DFT results

At the rev-vdW-DF2 level, CH3O adsorbed on Rh(111) precovered with 1.3 acac per nm² (1.57 nm² cell, acac: acetylacetonate) shows a net Bader charge on the adsorbate of -0.42 e, a work function change on adsorption of -0.21 eV and a highest harmonic wavenumber of the adsorbate of 3008 cm-1.